DFT results

| Formula | Symmetry | Case | Functional | Remark | Result |
|---|---|---|---|---|---|
| monoclinic Y3Sc2SiTe5 | C2/m, No. 12 | +1.6% (010) biaxial strain, out-of-plane dimension fixed | hybrid DFT (HSE06) | - | average DOS within approximately ±0.4 eV of the Fermi level 0.269 states/eV per atom; strain energy 6.345 meV atom⁻¹; mean in-plane stress σ∥ (positive = tensile) 2.061 GPa |
| tetragonal Cu2ZnO4 | I41/a, No. 88 | ε_biax = -2.4% in the (001) plane | DFT (r2SCAN) | - | strain energy 10.91 meV atom⁻¹; mean in-plane stress σ∥ (positive = tensile) -7.695 GPa |
| orthorhombic UWB4 | Cmmm, No. 65 | - | DFT (r2SCAN) | doubtful | mean atomic volume 11 Å3/atom |
| chalcopyrite ZnSnP2 | I-42d | +1% biaxial strain in the (001) plane | PBEsol+D3(BJ) | - | strain energy 1.449 meV atom⁻¹; mean in-plane stress σ∥ (positive = tensile) 1.087 GPa |
| rhombohedral BaZrP2 | R-3m, No. 166 | - | DFT (r2SCAN) | - | calculated energy gap 0.0 eV |
| monoclinic Ti4CoNi3 | Cm, No. 8 | 25% unlike-species pairs, Cm ordering | DFT (r2SCAN) | - | lattice parameter along the a axis 5.708 angstrom; lattice parameter b 8.067 angstrom; unit cell dimension c 5.012 angstrom; ρ 6.636 g/cm^3; mean distance to the closest neighbouring atom 2.496 angstrom |
| cubic SiTe2 | Pa-3, No. 205 | uniaxial strain ∥ [111]: +1.6%, transverse dimensions constant | hybrid DFT (HSE06) | - | average DOS within approximately ±0.4 eV of the Fermi level 0.487 states/eV per atom |
| Mg5Co6Al | Immm | - | AM05 | doubtful: it includes the strain energy of another functional's geometry | formation enthalpy 0.2 eV per atom |
| triclinic C2H18CdN2O12S2 | P-1, No. 2 | pressurized to 1 GPa | r²SCAN+rVV10+SOC | doubtful | orientationally averaged effective hole mass (harmonic average) 3.794 mₑ |
| monoclinic PbSi4O9 | C2, No. 5 | - | r²SCAN+rVV10 | - | formation enthalpy -2.8 eV per atom |
| rhombohedral Fe3Si2 | R-3m, No. 166 | ε_biax = -1.5% in the (0001) plane | PBEsol+DMFT | - | largest lasting magnetic moment of any d shell in the paramagnetic regime 0.881 Bohr magnetons; maximum equal-time d-shell moment 1.880 Bohr magnetons; m*/m_band 2.229 |
| triclinic C7H5I2NO2 | P-1, No. 2 | - | RS-DDH | - | calculated minimum direct energy gap 4.553 eV |
| monoclinic MnCoPd2Ni2 | P2/m, No. 10 | - | HISS | doubtful: the cell isn't fully relaxed | mean atomic volume 14 Å3/atom |
| orthorhombic Ni2Si | - | uniaxial strain ∥ [010]: +2%, transverse dimensions constant | r²SCAN+rVV10 | - | average DOS within approximately ±0.4 eV of the Fermi level 0.408 states/eV per atom; strain energy 4.971 meV atom⁻¹; σ (uniaxial, tension positive) 7.249 GPa |
| SrCa3Ir2Ag2N2 | Fmmm | - | DFT (PBEsol) | - | average DOS within approximately ±0.2 eV of the Fermi level 0.412 states/eV per atom; GH 44.10 GPa; Young's modulus (Voigt–Reuss–Hill average) 112.7 GPa; Poisson's ratio (Voigt–Reuss–Hill average) 0.278; longitudinal wave speed cL in a polycrystal 4.484 km s⁻¹; S-wave velocity of the polycrystalline material 2.487 km s⁻¹ |
| triclinic ZrTeSe | P1, No. 1 | 54% unlike-species pairs, P1 ordering | DFT (r2SCAN) | doubtful: it includes the strain energy of another functional's geometry | formation enthalpy -1.1 eV per atom |